Simulation summary

Crystal, Symmetry, System, Method, Result
ScGaAl4N6, P3m1, -, SevenNet-0 (machine-learned potential), bulk modulus 185 GPa
Ba2PbSn3O9, P4/mmm, under uniaxial strain of +2% in the [100] direction, SCAN, calculated band gap 1.51 eV